Hf2NbIr (space group P4/mmm, #123) by r²SCAN -> DOS at EF with SOC 0.93 per eV per atom, atomization energy per atom with SOC 6.71 eV/atom